RPBE run on In diffusion in bulk Ir (remark: the same calculation in r2SCAN missed its lab check) finished: migration energy of the substitutional indium–iridium vacancy complex = 2.46 eV